Simulation summary

A Zn atom (with a share of the trapped electrons; neighbours O at 2.02, 2.03 and 2.07 Å; nearest metal Ga at 2.63 Å; 1.59 Å from the defect) at an O vacancy holding one H (charge -1; as H on metal; the missing O was bonded to 1 Ga and 2 Zn; nearest metals Zn at 1.3 Å, Zn at 1.6 Å, Ga at 1.7 Å, In at 3.1 Å and Zn at 3.5 Å) in low-density amorphous structure of InGaZnO₄ at 5.24 grams per cubic centimetre was studied in r2SCAN ΔSCF (remark: not checked against measurements; a learned potential made the glass; metals trap two of the electrons, and in HSE06 such forms are almost never as stable as charge +1; without the cell's charged background, about 0.2 eV higher per unit of positive charge), where its Zn 2p BE shift vs. mean Zn BE of the defect-free film equals -0.06 eV.